Simulation summary

According to PBEsol+SOC, CaAu3SnGe (P-6m2, #187) has an average DOS within approximately ±0.2 eV of the Fermi level of 0.446 states/eV per atom.
According to r2SCAN meta-GGA, Zr3SnH (Pm-3m) (on the lattice of Ti3SnH) has an average DOS within approximately ±0.2 eV of the Fermi level of 0.894 states/eV per atom, a directionally averaged bare plasma frequency of 5.415 eV and an orientationally averaged ρλ figure of merit of 7.199 10⁻¹⁶ Ω m².
According to SCAN, Ti3C2N (I4/mmm, #139) (using the Zr3C2N cell parameters) has an average DOS within approximately ±0.2 eV of the Fermi level of 0.348 states/eV per atom.
According to r2SCAN+SOC, SrRhGa (P4/nmm, #129) ((001) in-plane biaxial strain of +1.5%) has an average DOS within approximately ±0.2 eV of the Fermi level of 0.221 states/eV per atom, an E(ε) − E(0) of 3.929 meV atom⁻¹ and a mean in-plane stress (negative in compression) of 1.916 GPa.
According to HSE06 hybrid DFT, Al5N2As2Sb (R3m, #160) (remark: doubtful) has an average DOS within approximately ±0.2 eV of the Fermi level of 0.050 states/eV per atom.
According to r2SCAN+rVV10, LaNiSb (P63/mmc) has an average DOS within approximately ±0.2 eV of the Fermi level of 0.422 states/eV per atom.
According to rSCAN, HfTaB2 (Amm2, #38) has an average DOS within approximately ±0.2 eV of the Fermi level of 0.293 states/eV per atom and a Fermi-surface average of v_F of 6.059 10⁵ m/s.
According to HSE06 hybrid DFT, CePdSb (P6_3/mmc, #194) has an average DOS within approximately ±0.2 eV of the Fermi level of 0.255 states/eV per atom, a spin polarisation of the electronic states near the Fermi level of 67.17 % and a max. atomic spin moment m_s of 1.013 μ_B. Measurements on CePdSb (phase not stated) find an ordered moment of 0.9 μB (for Ce, low temperature).
At the SOGGA11 level, ordered Ti2In0.5Al0.5 (P-6m2, #187) shows an average DOS within approximately ±0.2 eV of the Fermi level of 1.276 states/eV per atom.
According to r2SCAN meta-GGA, Ba2ZrNbO6 (Fm-3m, #225) (4 GPa) has an average DOS within approximately ±0.2 eV of the Fermi level of 0.213 states/eV per atom.
At the TPSS level, fluorite-type platinum dialuminide (Fm-3m, #225) (uniaxial [111] strain of -1.2%) shows an average DOS within approximately ±0.2 eV of the Fermi level of 0.391 states/eV per atom, a Fermi-surface average of v_F of 10.00 10⁵ m/s, an E(ε) − E(0) of 0.944 meV atom⁻¹ and a uniaxial normal stress (compression negative) of -1.386 GPa.
According to BEEF-vdW, ordered PtS1.5Te0.5 (P3m1, #156) ((0001) in-plane biaxial strain of +3%) (remark: doubtful: it relaxed to a cell whose proportions differ from the given one's by over 8%) has an average DOS within approximately ±0.2 eV of the Fermi level of 0.155 states/eV per atom, an E(ε) − E(0) of 16.19 meV atom⁻¹ and a mean in-plane stress (negative in compression) of 3.827 GPa.
At the SOGGA level, CaCdYZn (P4mm, #99) shows an average DOS within approximately ±0.2 eV of the Fermi level of 0.759 states/eV per atom and a Fermi-surface average of v_F of 3.860 10⁵ m/s.
According to rev-vdW-DF2, Hf3TaRh2 (P4/mmm) has an average DOS within approximately ±0.2 eV of the Fermi level of 0.665 states/eV per atom.
At the MS0 level, VWIrPt (Pmmm) (on the lattice of VWIrNi) shows an average DOS within approximately ±0.2 eV of the Fermi level of 0.445 states/eV per atom and a Fermi-surface average of v_F of 6.534 10⁵ m/s.
According to HSE06 hybrid DFT, Sc3NiAl5 (P-62m, #189) (using the La3NiAl5 cell parameters) has an average DOS within approximately ±0.2 eV of the Fermi level of 0.328 states/eV per atom.
At the HSE06 hybrid DFT level, CaTaIr2Al (I-4m2, #119) (using the CaZrIr2Al cell parameters) shows an average DOS within approximately ±0.2 eV of the Fermi level of 0.490 states/eV per atom.
According to WC, SrAu2Zn (R-3m, #166) (using the SrRh2Zn cell parameters) has an average DOS within approximately ±0.2 eV of the Fermi level of 0.390 states/eV per atom and a Fermi-surface average of v_F of 7.924 10⁵ m/s.
At the OFR2 level, SrAuZnSi2 (I-4m2, #119) shows an average DOS within approximately ±0.2 eV of the Fermi level of 0.229 states/eV per atom.
At the SOGGA level, TiZn2Si (P4/mmm, #123) ((001) in-plane biaxial strain of -1%) shows an average DOS within approximately ±0.2 eV of the Fermi level of 0.306 states/eV per atom, a Fermi-surface average of v_F of 6.208 10⁵ m/s, an E(ε) − E(0) of 2.750 meV atom⁻¹ and a mean in-plane stress (negative in compression) of -3.003 GPa.
According to HSE06 hybrid DFT, Sc3Pt2Al (Immm) (-3% biaxial strain in the (001) plane, other dimensions held) has an average DOS within approximately ±0.2 eV of the Fermi level of 0.437 states/eV per atom, an E(ε) − E(0) of 28.79 meV atom⁻¹ and a mean in-plane stress (negative in compression) of -8.808 GPa.
At the r2SCAN meta-GGA level, Sc5Co4Cu (P4/mmm, #123) (remark: doubtful: the cells may be in different spin or electronic states, so their differences needn't come from the stated change) shows an average DOS within approximately ±0.2 eV of the Fermi level of 0.439 states/eV per atom.
According to DFT (PBEsol), Ca2Os2Ge2C (C2/m, #12) (using the Ca2Fe2Ge2C cell parameters) has an average DOS within approximately ±0.2 eV of the Fermi level of 0.346 states/eV per atom.
According to r2SCAN+SOC, TiZn2Al (P4/mmm, #123) has an average DOS within approximately ±0.2 eV of the Fermi level of 0.360 states/eV per atom and a Fermi-surface average of v_F of 5.485 10⁵ m/s.